monoclinic Sc4Al2O9 (space group P21/c) / r2SCAN meta-GGA / modulus of rigidity 70 GPa / E 183 GPa
tetragonal MnIn3 (space group P42/mnm) / r2SCAN meta-GGA / modulus of rigidity 30 GPa / E 73 GPa
CdI2-type MgI2 / r2SCAN+rVV10 / modulus of rigidity 11 GPa / E 26 GPa
rhombohedral AlSbO3 (space group R-3) / r2SCAN+rVV10 / modulus of rigidity 35 GPa / E 86 GPa
K2CuVS4 (space group Fddd) / r2SCAN meta-GGA / modulus of rigidity 12 GPa / E 32 GPa
cubic Cd2Zn (space group Fm-3m) / r2SCAN meta-GGA / modulus of rigidity 17 GPa / E 45 GPa
triclinic Hf2MoO6 (space group P-1) / r2SCAN+U / modulus of rigidity 115 GPa / E 297 GPa
AgHg2AlTe4 (space group I-4) / r2SCAN+rVV10 / modulus of rigidity 15 GPa / E 40 GPa
rhombohedral Ba2Au17 (space group R-3m) / r2SCAN meta-GGA / modulus of rigidity 20.5 GPa / E 58 GPa
monoclinic Ta11Al4 (space group P2/m) / r2SCAN meta-GGA / modulus of rigidity 94 GPa / E 241 GPa
monoclinic Ag5Cr2F12 (space group C2/m) / r2SCAN+U / modulus of rigidity 12 GPa / E 34 GPa
monoclinic Y2O2(O2) (space group C2/m) / DFT (PBEsol) / modulus of rigidity 53.1 GPa / E 143 GPa
Ti5Ga2C3 (space group R-3m) / r2SCAN meta-GGA / modulus of rigidity 129 GPa / E 306 GPa
orthorhombic MgGaF5 (space group C2221) / r2SCAN+rVV10 / modulus of rigidity 49 GPa / E 126 GPa
tetragonal ordered Cd0.2Zn0.8Se (space group I-4m2) / r2SCAN+rVV10 / modulus of rigidity 25 GPa / E 67.1 GPa
tetragonal ScCo4Ge6 (space group I-42m) / r2SCAN meta-GGA / modulus of rigidity 66 GPa / E 171 GPa
trigonal Ti3TaGe2C2 (space group P3m1) / r2SCAN meta-GGA / modulus of rigidity 107 GPa / E 268 GPa
tetragonal YNi2Ge2 (space group I4/mmm) / r2SCAN meta-GGA / modulus of rigidity 56 GPa / E 146 GPa
monoclinic K2TeBr6 / r2SCAN+rVV10 / modulus of rigidity 6 GPa / E 15 GPa
monoclinic Ti8C3N4 (space group C2/m) / r2SCAN meta-GGA / modulus of rigidity 182 GPa / E 442 GPa
tetragonal Zr4NbTe4 (space group I4/m) / r2SCAN+rVV10 / modulus of rigidity 32 GPa / E 84 GPa
orthorhombic Na3MoO4 (space group Pmn21) / r2SCAN+U / modulus of rigidity 14 GPa / E 37 GPa
rhombohedral ordered Hg0.5Cd0.5Te0.5Se0.5 (space group R3m) / r2SCAN+rVV10 / modulus of rigidity 13 GPa / E 37 GPa
LiCaP (space group P-6m2) / r2SCAN meta-GGA / modulus of rigidity 33 GPa / E 81 GPa